Simulation summary

At the r2SCAN+U level, rhombohedral VMo31O48 in R3, #146 shows an energy of formation of -1.94 eV/atom.
According to r2SCAN, the (001) surface of Y4P3S in I4/mmm has a surface energy of 0.82 J/m2.
At the r2SCAN level, monoclinic Mn2Fe3Ga3 in C2/m, #12 shows a volume of 13.2 Å³/atom.
At the r2SCAN (on a learned potential's structures, which DFT didn't relax again where its forces were small, with any size correction from that potential's own relaxations) level, orthorhombic Sr2Ga2O5 in Pbca, #61 (ion: Cu, by: interstitial, directions: 1) (remark: here with no correction for the supercell's size) shows a migration barrier for interstitial Cu along the easiest path of 1.589 eV.
According to r2SCAN, Nd(OH)2Cl in P21/m has a depth of the self-trapped hole's level of 2.55 eV and a hole self-trapping energy of 0.616 eV.
At the r2SCAN+rVV10 level, orthorhombic CsTmZnTe3 in Cmcm, #63 shows a bulk modulus of 24 GPa.
At the r2SCAN level, hexagonal CaPtCu4 in P-6m2, #187 shows a density of 8.82 g/cm³, an energy above competing phases of 25 meV/atom, a cohesive energy of 4.21 eV/atom and a states at Fermi level of 0.28 per eV per atom.
At the HSE06 level, monoclinic Mg2NbN3 in Cc, #9 shows a calculated band gap of 2.60 eV.
At the r2SCAN level, a (112)-oriented surface of S-phase MgCuAl2 shows a surface energy of 1.14 J/m2.
At the r2SCAN level, a (012)-oriented surface of monoclinic LaTaN3 in P2_1/c, #14 shows a work function of 4.59 eV.
According to r2SCAN, RhPt7 in Fm-3m has a volume of 15.2 Å³/atom.
At the HSE06 level, triclinic Y6CrGe2S14 in P1, #1 shows a calculated band gap of 1.70 eV.
At the r2SCAN level, a (110)-oriented surface of antiperovskite Ce3AlN shows a work function of 2.38 eV.
According to r2SCAN, HoRhIn in P-62m has an energy of formation of -0.86 eV/atom.
At the r2SCAN+U level, orthorhombic Tm2MnGe4O12 in Cmme, #67 (remark: 4f moments left out; the magnetic order is undecided) shows a largest atomic moment of 4.22 μB, a magnetisation of 0.00 T and a lead of parallel spins over the best other order of 0.0 meV per magnetic atom.
At the r2SCAN level, a (01-12)-oriented surface of rhombohedral LaAlO3 in R-3c, #167 shows an adsorption energy of whole H2 in r2SCAN of -0.16 eV.
According to r2SCAN, monoclinic ScTi4N5 in C2/m, #12 has a bulk modulus of 275 GPa.
At the r2SCAN level, tetragonal Be2SnGeP4 in I-4, #82 shows a shear modulus of 62 GPa and a Young's modulus of 149 GPa.
According to r2SCAN, tetragonal ZrGaGe in I4_1/amd, #141 has a net moment of 0.00 μB/atom.
According to r2SCAN, the (01-12) surface of LuAuO2 in R-3m has an adsorption energy of H2O on a metal or metalloid ion of -1.05 eV, an adsorption energy of NH3 on a metal or metalloid ion of -1.09 eV and an adsorption energy of H2O on a metal or metalloid ion less that of NH3 of 0.04 eV.
At the the study of a defect (r2SCAN+rVV10, against HSE06's band edges) level, an interstitial Mg atom in orthorhombic InAsS3 in Cmc2_1, #36 shows a defect's formation energy in mid-gap, under the growth that favours it of 1.22 eV and an interstitial's formation energy in mid-gap, from its element of -2.10 eV.
According to r2SCAN, monoclinic U2O5 in C2/c, #15 has a density of 8.23 g/cm³, an energy above competing phases of -20 meV/atom and a cohesive energy of 7.12 eV/atom. As measured, U2O5 (monoclinic) has a density of 10.5 g/cm³.
According to r2SCAN+rVV10, tetragonal MgGa2SiN4 in I-42m, #121 has an energy of formation of -1.04 eV/atom.
At the r2SCAN level, cubic YMg16Al12 in I-43m, #217 shows an energy of formation of -0.07 eV/atom.
At the PBEsol level, a (20-25)-oriented surface of β-YAl3 shows a work function of 4.07 eV.
At the r2SCAN level, a (10-10)-oriented surface of trigonal Ti2Rh3Cu in P-3m1, #164 shows a surface energy of 2.40 J/m2.
At the HSE06 level, monoclinic InAl7N8 in Cm, #8 shows an energy of formation of -1.27 eV/atom.
According to r2SCAN, a (100)-oriented surface of cubic TaNb3 in Fm-3m, #225 has a surface energy of 2.51 J/m2.
According to r2SCAN, monoclinic HgSi29N40 in Pm, #6 has a calculated band gap of 0.38 eV.
At the r2SCAN+rVV10 level, monoclinic InNb3O9 in P2_1, #4 shows a density of 5.75 g/cm³, an energy above competing phases of 58 meV/atom and a cohesive energy of 6.44 eV/atom.
At the HSE06 level, monoclinic Ac2OsO6 in P2_1/c, #14 shows a calculated least direct gap of 1.45 eV.
At the r2SCAN+U level, monoclinic Sr3PbV12O32 in C2/m, #12 shows an energy of formation of -2.54 eV/atom.